DFT results

The (100) surface of SrGeOSe2 (P212121) (9.3 Å film) was studied in LDA, where its valence band maximum below the vacuum level equals 5.67 eV.

Within HSE06, the ordered InP<sub>0.2</sub>As<sub>0.8</sub>(100) surface (Imm2) (8.6 Å film) is found to have a valence band maximum below the vacuum level of 5.39 eV.

Within r2SCAN, the InAl<sub>2</sub>P<sub>2</sub>Sb(100) surface (I-4m2) (6.2 Å film) is found to have a valence band maximum below the vacuum level of 5.05 eV.

Within r2SCAN, the cotunnite-type manganese(II) fluoride(001) surface (Pnma) (6.9 Å film) (remark: not the ground state) is found to have a valence band maximum below the vacuum level of 6.03 eV.

the Pb<sub>6</sub>STe<sub>5</sub>(10-10) surface (P-3m1) (3.9 Å film) was studied in LDA, where its valence band maximum below the vacuum level equals 4.49 eV.

The (010) surface of YAlO3 (Pmc21) (11.3 Å film) was studied in r²SCAN+D3(BJ)-ATM, where its valence band maximum below the vacuum level equals 6.45 eV.

Within PBEsol, the chalcopyrite CdSiSb<sub>2</sub>(110) surface (4.5 Å film) is found to have a valence band maximum below the vacuum level of 5.02 eV.

Within rVV10, the YGaN<sub>2</sub>(11-20) surface (P3m1) (3.5 Å film) is found to have a valence band maximum below the vacuum level of 3.85 eV.

Within LDA, a nanosheet of ordered GeSe<sub>0.5</sub>Te<sub>0.5</sub> (Pmc2<sub>1</sub>) (3 layers) (remark: doubtful: the cells may differ in a second way, such as a distortion that only some of them made, so their differences needn't come from the stated change) is found to have a valence band maximum below the vacuum level of 4.20 eV.

A sheet of Sb2Se3 was studied in HISS, where its valence band maximum below the vacuum level equals 5.62 eV.

the lithium orthoantimonate(010) surface (P2/c) (12.2 Å film) was studied in EV93, where its valence band maximum below the vacuum level equals 5.79 eV.

Within r2SCAN, the SrO<sub>3</sub>(100) surface (Aea2) (11.7 Å film) is found to have a valence band maximum below the vacuum level of 4.30 eV.

the Na<sub>2</sub>ZnPH(100) surface (P2<sub>1</sub>/m) (17.9 Å film) was studied in PBEsol, where its valence band maximum below the vacuum level equals 2.18 eV.

the scheelite lutetium phosphate(001) surface (8.2 Å film) was studied in HSE06, where its valence band maximum below the vacuum level equals 8.44 eV.

A sheet of Hf2PtSe4Te2 (Cm) (1 layer) was studied in SCAN (remark: doubtful), where its valence band maximum below the vacuum level equals 4.88 eV.

Within mBEEF, a neutral vacancy on the S sublattice (next to 1 As and 2 In) in a sheet of InAsS<sub>3</sub> (20-atom cell) (remark: doubtful) is found to have a valence band maximum below the vacuum level of 5.87 eV.